RPBE run on C1 N4 Sn2 in No. 41 (remark: doubtful: it includes the strain energy of another functional's geometry) finished: E_f = 0.4 eV/atom
MACE-MPA-0 (machine-learned potential) run on Nb1 O2, 2D sheet finished: E_f = -2.4 eV/atom
BLYP run on Al3 Ga2 Sb5 in No. 160 finished: E_f = -0.4 eV/atom
DFT (PBEsol) run on YScAlN3 in C2/m finished: E_f = -1.6 eV/atom